We ran QSGW on Ba3O(CO4) in C2/c, #15 and found that its minimum direct band gap (QSGW) is 7.27 eV.
In experiments on Ga2Se3 (Cc), the band gap is 1.98 eV (β, 300 K, electrical). We ran QSGW on monoclinic Ga2Se3 and found that its minimum direct band gap (QSGW) is 2.90 eV.
When SnO (P4/nmm) is measured, the smallest direct gap is 2.27 eV. When SnO in Pca2_1, #29 is calculated with QSGW, the minimum direct band gap (QSGW) is 4.00 eV.
When B2O3-II is calculated with QSGW, the minimum direct band gap (QSGW) is 13.75 eV.
We ran QSGW on Pb2MgTeO6 in R3, #146 and found that its minimum direct band gap (QSGW) is 5.94 eV.